{"formula": "Ru", "sg": "P63/mmc", "case": "Cr substituting for Ru at the (10-11) coherent twin boundary", "xc": "PBEsol on r2SCAN geometries", "remark": "not checked against measurements; this method finds another magnetic state", "segregation energy at the smaller site in the fault plane (negative = bound) [eV]": -0.271}
{"formula": "single Sb-for-Ni substitution 1.7 Å under the mixed Ni–Si termination of NiSi(111)", "case": "antimony atom shifts off its nominal site on relaxing, crystal axes b < a < c", "xc": "rev-vdW-DF2", "remark": "this method missed its lab check on pure metals; a host atom moved far off its site; metastable, as the impurity lies over 1 eV lower away from the site; reference state: metastable, as a structure with a displaced host atom lies over 1 eV lower", "impurity segregation energy, E(this site) − E(same site type 4.0 Å deep) [eV]": -1.54}
{"formula": "GaN", "sg": "F-43m", "case": "Ge substituting for N at an intrinsic stacking fault (ISF) on (111), defect charge of -1", "xc": "HSE06 on r2SCAN geometries", "remark": "not checked against measurements", "dopant segregation energy at the site closest to the fault plane, taken from the side of the polar fault with the lower dopant energy, negative values meaning segregation is favored [eV]": 0.220, "dopant segregation energy at the most favorable site near the fault, taken from the side of the polar fault with the lower dopant energy, negative values meaning segregation is favored [eV]": 0.063}
{"formula": "Mo", "sg": "Im-3m", "case": "Si on Mo's site at the top of the slip by 1/2[1-11] on (110)", "xc": "RPBE on r2SCAN geometries", "remark": "not checked against measurements", "segregation energy at the site closest to the fault plane (negative = bound) [eV]": -0.591}
{"formula": "InN", "sg": "P63mc", "case": "Mg on In's site at the I1 stacking fault on (0001), charge -1", "xc": "PBEsol on r2SCAN geometries", "remark": "not checked against measurements", "dopant segregation energy at the site closest to the fault plane, taken from the side of the polar fault with the lower dopant energy, negative values meaning segregation is favored [eV]": 0.090, "dopant segregation energy at the most favorable site near the fault, taken from the side of the polar fault with the lower dopant energy, negative values meaning segregation is favored [eV]": 0.004}
{"formula": "IrAl", "sg": "Pm-3m", "case": "zirconium on an aluminum site at an antiphase domain boundary lying on (110), 1/2[1-11] shift, after a sideways translation away from the ideal geometry", "xc": "DFT (r2SCAN)", "remark": "not checked against measurements", "segregation energy at the site closest to the fault plane (negative = bound) [eV]": -0.738}
{"formula": "Al3Sc", "sg": "Pm-3m", "case": "Co on Al's site at the coherent twin boundary on (111)", "xc": "DFT (r2SCAN)", "remark": "not checked against measurements", "segregation energy at the site closest to the fault plane (negative = bound) [eV]": -0.148, "change in fault energy per 1% of sites, estimated for a dilute random solid solution [mJ/m²]": -0.6}
{"formula": "Si", "sg": "P63/mmc", "case": "interstitial He at the I3 (T2) stacking fault on (0001), defect charge of 0", "xc": "HSE06 on r2SCAN geometries (VASP)", "remark": "not checked against measurements", "E_seg at the lowest-energy site in or beside the fault (negative means bound) [eV]": -0.003}
{"formula": "Au", "sg": "Fm-3m", "case": "Sb on Au's site at the coherent twin boundary on (111)", "xc": "PBEsol on rescaled r2SCAN geometries (VASP)", "remark": "not checked against measurements", "segregation energy at the site closest to the fault plane (negative = bound) [eV]": -0.071}
{"formula": "Si_Al in NiAl(100) (Al termination, depth 2.9 Å)", "xc": "BEEF-vdW on rescaled rev-vdW-DF2 geometries", "remark": "the same calculation in rev-vdW-DF2 missed its lab check on pure metals", "impurity segregation energy, E(this site) − E(same site type 5.7 Å deep) [eV]": 0.12}
{"formula": "Re", "sg": "P63/mmc", "case": "Cu_Re at the (0001) I2 stacking fault", "xc": "PBEsol on r2SCAN geometries", "remark": "not checked against measurements", "segregation energy at the site closest to the fault plane (negative = bound) [eV]": 0.166, "E_seg at the most stable site near the fault, negative for binding [eV]": 0.041}
{"formula": "GaSb", "sg": "F-43m", "case": "Si on Sb's site at the intrinsic stacking fault on (111), charge -1", "xc": "PBEsol on r2SCAN geometries", "remark": "not checked against measurements", "dopant segregation energy at the site closest to the fault plane, taken from the side of the polar fault with the lower dopant energy, negative values meaning segregation is favored [eV]": 0.062, "dopant segregation energy at the most favorable site near the fault, taken from the side of the polar fault with the lower dopant energy, negative values meaning segregation is favored [eV]": 0.034}
{"formula": "AlAs", "sg": "F-43m", "case": "Sc substituting for Al at an intrinsic stacking fault (ISF) on (111), defect charge of 0", "xc": "PBEsol on r2SCAN geometries", "remark": "not checked against measurements", "segregation energy at the site closest to the fault plane (negative = bound) [eV]": -0.074}
{"formula": "SiC", "sg": "F-43m", "case": "Hf substituting for Si at an intrinsic stacking fault (ISF) on (111), defect charge of 0", "xc": "r2SCAN (VASP)", "remark": "not checked against measurements", "segregation energy at the site closest to the fault plane (negative = bound) [eV]": -0.205, "E_seg at the most stable site near the fault, negative for binding [eV]": -0.213, "change in the fault energy per 1% of sites (of the Si sites, estimated for a dilute random solution) [mJ/m²]": -6.3}
{"formula": "Cu", "sg": "Fm-3m", "case": "V substituting for Cu at the unstable stacking fault for 1/6[11-2] slip on (111)", "xc": "DFT (r2SCAN)", "remark": "not checked against measurements", "segregation energy at the site closest to the fault plane (negative = bound) [eV]": -0.021, "change in fault energy per 1% of sites, estimated for a dilute random solid solution [mJ/m²]": -1.0}
{"formula": "Ge", "sg": "Fd-3m", "case": "As substituting for Ge at an intrinsic stacking fault (ISF) on (111), defect charge of +1", "xc": "r2SCAN (VASP)", "remark": "not checked against measurements", "segregation energy at the site closest to the fault plane (negative = bound) [eV]": -0.030}
{"formula": "Hf in place of one Ni atom in the top plane of the Ni-terminated δ-Ni2Si(100) surface", "case": "axes b < a < c", "xc": "rev-vdW-DF2", "remark": "this method missed its lab check on pure metals", "impurity segregation energy, E(this site) − E(same site type 4.4 Å deep) [eV]": -0.26}
{"formula": "Ti_Si in IrSi(011) (Si termination, depth 1.5 Å)", "case": "b < a < c setting", "xc": "r2SCAN+rVV10 on rescaled rev-vdW-DF2 geometries", "remark": "the same calculation in rev-vdW-DF2 missed its lab check on pure metals; a whole plane shifted sideways, so it may depend on the slab's size; reference state: a whole plane shifted sideways, so it may depend on the slab's size", "impurity segregation energy, E(this site) − E(same site type 4.5 Å deep) [eV]": 0.12}
{"formula": "Al", "sg": "Fm-3m", "case": "Co substituting for Al at the (111) coherent twin boundary", "xc": "DFT (r2SCAN)", "remark": "not checked against measurements", "segregation energy at the site closest to the fault plane (negative = bound) [eV]": 0.033, "E_seg at the most stable site near the fault, negative for binding [eV]": -0.021}
{"formula": "GaAs", "sg": "F-43m", "case": "Cd substituting for Ga at the (111) coherent twin boundary, twinned by rotation, not reflection, net charge -1", "xc": "HSE06 on r2SCAN geometries (VASP)", "remark": "not checked against measurements; uncertain by about 0.005 eV from the potential step across the fault", "dopant segregation energy at the site closest to the fault plane, taken from the side of the polar fault with the lower dopant energy, negative values meaning segregation is favored [eV]": -0.025}
{"formula": "InP", "sg": "F-43m", "case": "Ga substituting for In at an intrinsic stacking fault (ISF) on (111), defect charge of 0", "xc": "r2SCAN (VASP)", "remark": "not checked against measurements", "segregation energy at the site closest to the fault plane (negative = bound) [eV]": 0.021, "E_seg at the most stable site near the fault, negative for binding [eV]": 0.001}
{"formula": "AlP", "sg": "F-43m", "case": "Se substituting for P at an intrinsic stacking fault (ISF) on (111), defect charge of +1", "xc": "PBEsol on rescaled r2SCAN geometries (VASP)", "remark": "not checked against measurements; uncertain by about 0.005 eV from the potential step across the fault", "dopant segregation energy at the site closest to the fault plane, taken from the side of the polar fault with the lower dopant energy, negative values meaning segregation is favored [eV]": 0.045, "dopant segregation energy at the most favorable site near the fault, taken from the side of the polar fault with the lower dopant energy, negative values meaning segregation is favored [eV]": -0.003}
{"formula": "Si-terminated ZrSi2(021) with one Zr atom 4.3 Å below the surface replaced by Br", "case": "axes c < a < b, Br relaxes off the site", "xc": "r2SCAN+rVV10 on rescaled rev-vdW-DF2 geometries", "remark": "the same calculation in rev-vdW-DF2 missed its lab check on pure metals; metastable, as a structure with a displaced host atom lies lower; reference state: a host atom moved far off its site", "impurity segregation energy, E(this site) − E(same site type 4.6 Å deep) [eV]": 0.87}
{"formula": "Hf", "sg": "P63/mmc", "case": "Cd on Hf's site at the I2 stacking fault on (0001)", "xc": "DFT (r2SCAN)", "remark": "not checked against measurements", "segregation energy at the site closest to the fault plane (negative = bound) [eV]": -0.328}
{"formula": "ZnO", "sg": "P63mc", "case": "Be on Zn's site at the inversion domain boundary of the type IDB* on (10-10), charge 0", "xc": "HSE06 on r2SCAN geometries", "remark": "not checked against measurements", "segregation energy at the site closest to the fault plane (negative = bound) [eV]": -0.061, "E_seg at the most stable site near the fault, negative for binding [eV]": -0.093}
{"formula": "Ir", "sg": "Fm-3m", "case": "Ta on Ir's site at the top of the slip by 1/6[11-2] on (111)", "xc": "PBEsol on r2SCAN geometries", "remark": "not checked against measurements", "segregation energy at the site closest to the fault plane (negative = bound) [eV]": -0.055, "E_seg at the most stable site near the fault, negative for binding [eV]": -0.179}
{"formula": "AlN", "sg": "P63mc", "case": "Zn_Al at the (0001) I2 stacking fault, defect charge of -1", "xc": "HSE06 on r2SCAN geometries", "remark": "not checked against measurements", "dopant segregation energy at the site closest to the fault plane, taken from the side of the polar fault with the lower dopant energy, negative values meaning segregation is favored [eV]": 0.156, "dopant segregation energy at the most favorable site near the fault, taken from the side of the polar fault with the lower dopant energy, negative values meaning segregation is favored [eV]": -0.016}
{"formula": "InAs", "sg": "F-43m", "case": "hydrogen interstitial at an intrinsic-type stacking fault with (111) fault plane, defect charge of +1", "xc": "PBEsol on rescaled r2SCAN geometries (VASP)", "remark": "not checked against measurements; uncertain by about 0.005 eV from the potential step across the fault", "minimum segregation energy over sites in the planar fault, for the side of the polar fault on which the defect has the lower energy, negative if bound to the fault [eV]": -0.040}
{"formula": "InSb", "sg": "F-43m", "case": "Mg substituting for In at an intrinsic stacking fault (ISF) on (111), defect charge of -1", "xc": "HSE06 on r2SCAN geometries (VASP)", "remark": "not checked against measurements; uncertain by about 0.005 eV from the potential step across the fault", "dopant segregation energy at the site closest to the fault plane, taken from the side of the polar fault with the lower dopant energy, negative values meaning segregation is favored [eV]": -0.003, "dopant segregation energy at the most favorable site near the fault, taken from the side of the polar fault with the lower dopant energy, negative values meaning segregation is favored [eV]": -0.012}
{"formula": "Pt", "sg": "Fm-3m", "case": "N in an interstitial site at the coherent twin boundary with (111) twin plane", "xc": "PBEsol on r2SCAN geometries", "remark": "not checked against measurements", "E_seg at the most favorable fault site, negative for attraction to the fault [eV]": -0.191}
{"formula": "TiSi2", "sg": "Fddd", "case": "Sb replacing Si at a stacking fault with (001) fault plane, 1/4[110] translation, with b the shortest axis and c the longest", "xc": "PBEsol on r2SCAN geometries", "remark": "not checked against measurements", "segregation energy at the site closest to the fault plane (negative = bound) [eV]": -0.142}
{"formula": "GaP", "sg": "F-43m", "case": "yttrium on a gallium site at an antiphase domain boundary lying on (110), after shear displacement parallel to the boundary plane, starting from the ideal structure, defect charge q = 0", "xc": "r2SCAN (VASP)", "remark": "not checked against measurements; the reference site may not be converged", "segregation energy at the site closest to the fault plane (negative = bound) [eV]": 0.722, "E_seg at the most stable site near the fault, negative for binding [eV]": -0.284}